We ran r²SCAN+U and HSE06 on Ba2Mn2O5 [Pbam] and found that its highest polar LO phonon frequency is 678 cm⁻¹.

We ran r²SCAN+U and HSE06 on orthorhombic holmium manganite and found that its highest polar LO phonon frequency is 705 cm⁻¹.

When TbBS₃ [Pna2₁, #33] is calculated with r²SCAN, the highest polar LO phonon frequency is 900 cm⁻¹.

We ran r²SCAN+U and HSE06 on Co₃Sb₄O₆F₆ [R3, #146] and found that its highest polar LO phonon frequency is 769 cm⁻¹.

When Ba₂Cd₂As₃ [C2/m, #12] is calculated with r²SCAN and r²SCAN+rVV10, the highest polar LO phonon frequency is 192 cm⁻¹.

When MgFe(SeO₄)₂ [I4̄m2, #119] is calculated with r²SCAN+U and HSE06, the highest polar LO phonon frequency is 965 cm⁻¹.

When Na₃RuH₇ [P4₂/mnm, #136] is calculated with r²SCAN, the highest polar LO phonon frequency is 2083 cm⁻¹.

When Sr2Nb2O7 [Cmc21] is calculated with r²SCAN, the highest polar LO phonon frequency is 867 cm⁻¹.

We ran r²SCAN and HSE06 on Sr₂CuSi₂O₇ [P4̄2₁m, #113] and found that its highest polar LO phonon frequency is 1070 cm⁻¹.

We ran r²SCAN on LiNdTiO₄ [P4/nmm, #129] and found that its highest polar LO phonon frequency is 883 cm⁻¹.

When LaAg(CO₃)₂ [C2/c, #15] is calculated with r²SCAN, the highest polar LO phonon frequency is 1596 cm⁻¹.

We ran r²SCAN on Y₄N₂Te₂Se [C2/m, #12] and found that its highest polar LO phonon frequency is 652 cm⁻¹.

When Hg3Se2Cl2 [I213] is calculated with r²SCAN and r²SCAN+rVV10, the highest polar LO phonon frequency is 223 cm⁻¹.

When tetragonal strontium magnesium tungstate is calculated with r²SCAN, the highest polar LO phonon frequency is 766 cm⁻¹.

We ran r²SCAN+U and HSE06 on Na₃CrCl₆ [P3̄1c, #163] and found that its highest polar LO phonon frequency is 350 cm⁻¹.

When MnFeGaO4 [Imma] is calculated with r²SCAN+U and HSE06, the highest polar LO phonon frequency is 649 cm⁻¹.